crystal & space group & functional & result \\
\hline
Cd3ZnS4 & P3m1 & PW91 & calculated E_gap 1.19 eV \\
AgCu3Ni2Sn2 & R3m, rhombohedral & DFT (PBEsol) & cell volume per atom 14.1 Å^3/atom \\